We ran DFT-HSE06 on VFeF6 in R-3 and found that its maximum on-site magnetic moment is 4.13 Bohr magnetons and its volume magnetization μ0M is 0.32 T.

We ran DFT-r2SCAN on Mn3MoO6 in R3 and found that its maximum on-site magnetic moment is 3.98 Bohr magnetons, its volume magnetization μ0M is 0.00 T and its energy of the lowest non-ferromagnetic order relative to the ferromagnetic state is -50 meV per magnetic atom.

When Mn2YAsF4 in Pmm2 is calculated with r2SCAN+U, the maximum on-site magnetic moment is 3.97 Bohr magnetons, the volume magnetization μ0M is 0.00 T, the Fermi-level spin polarization magnitude is 0.0 % and the energy of the lowest non-ferromagnetic order relative to the ferromagnetic state is -71 meV per magnetic atom.

When PbPdNp in P63/mmc is calculated with DFT-PBE, the maximum on-site magnetic moment is 3.77 Bohr magnetons, the volume magnetization μ0M is 0.76 T, the Fermi-level spin polarization magnitude is 82 % and the energy of the lowest non-ferromagnetic order relative to the ferromagnetic state is 17 meV per magnetic atom.

We ran DFT-PBE on Pt3Cr4Ge in P4/mmm and found that its maximum on-site magnetic moment is 2.77 Bohr magnetons, its volume magnetization μ0M is 0.00 T, its Fermi-level spin polarization magnitude is 0.0 % and its energy of the lowest non-ferromagnetic order relative to the ferromagnetic state is -424 meV per magnetic atom.

When VS4 in C2/c is calculated with r2SCAN+rVV10, the maximum on-site magnetic moment is 1.00 Bohr magnetons, the volume magnetization μ0M is 0.00 T and the energy of the lowest non-ferromagnetic order relative to the ferromagnetic state is -137 meV per magnetic atom.

We ran DFT-r2SCAN on IrMn7LiGe3 in Imm2 and found that its maximum on-site magnetic moment is 3.72 Bohr magnetons, its volume magnetization μ0M is 0.19 T, its Fermi-level spin polarization magnitude is 53 % and its energy of the lowest non-ferromagnetic order relative to the ferromagnetic state is -140.9 meV per magnetic atom.

We ran DFT-r2SCAN on Os2LaRbO7 in P4/mmm and found that its maximum on-site magnetic moment is 0.97 Bohr magnetons, its volume magnetization μ0M is 0.00 T and its energy of the lowest non-ferromagnetic order relative to the ferromagnetic state is -77 meV per magnetic atom.

When CrMnSr2O6 in Cm is calculated with r2SCAN+U, the maximum on-site magnetic moment is 2.51 Bohr magnetons, the volume magnetization μ0M is 0.00 T and the energy of the lowest non-ferromagnetic order relative to the ferromagnetic state is -47 meV per magnetic atom.

We ran DFT-PBE on Ca2CrOsO6 in P21/c and found that its maximum on-site magnetic moment is 2.02 Bohr magnetons and its volume magnetization μ0M is 0.00 T.

When Li2CuTiO4 in I-4m2 is calculated with DFT-r2SCAN, the maximum on-site magnetic moment is 0.55 Bohr magnetons, the volume magnetization μ0M is 0.00 T and the energy of the lowest non-ferromagnetic order relative to the ferromagnetic state is -89 meV per magnetic atom.

We ran r2SCAN+U on Mn2LiO4 in Pm (remark: the magnetic order is undecided) and found that its maximum on-site magnetic moment is 3.34 Bohr magnetons, its volume magnetization μ0M is 1.20 T and its energy of the lowest non-ferromagnetic order relative to the ferromagnetic state is 1 meV per magnetic atom.

We ran DFT-r2SCAN on ScHfW6N2 in P4mm (remark: the magnetic order is undecided) and found that its maximum on-site magnetic moment is 0.12 Bohr magnetons, its volume magnetization μ0M is 0.04 T, its Fermi-level spin polarization magnitude is 2 % and its energy of the lowest non-ferromagnetic order relative to the ferromagnetic state is 0.0 meV per magnetic atom.

We ran DFT-r2SCAN on Li4Ni3FeO8 in C2/m and found that its maximum on-site magnetic moment is 3.08 Bohr magnetons, its volume magnetization μ0M is 0.00 T, its Fermi-level spin polarization magnitude is 18 % and its energy of the lowest non-ferromagnetic order relative to the ferromagnetic state is -25 meV per magnetic atom.

When RuCrSr2O6 in P63mc is calculated with DFT-r2SCAN, the maximum on-site magnetic moment is 2.00 Bohr magnetons and the volume magnetization μ0M is 0.00 T.

When Fe2CaSe4 in Cmmm is calculated with DFT-r2SCAN, the maximum on-site magnetic moment is 3.46 Bohr magnetons, the volume magnetization μ0M is 0.00 T and the energy of the lowest non-ferromagnetic order relative to the ferromagnetic state is -277 meV per magnetic atom.